| compound | symmetry | method | remark | result |
|---|---|---|---|---|
| Ir2Si | Fm-3m | LDA | - | formation enthalpy -0.47 eV/atom |
| GaCdZn2Sr | I4mm | HSE06 | - | computed band gap Eg 0.00 eV |
| InRh2Mg | Fm-3m | HISS | without LO-TO splitting | highest-frequency Γ mode without LO–TO splitting 291 cm-1 |
| RhIrFeW | I-4m2 | PBEsol | - | atomic volume 13.6 A^3/atom |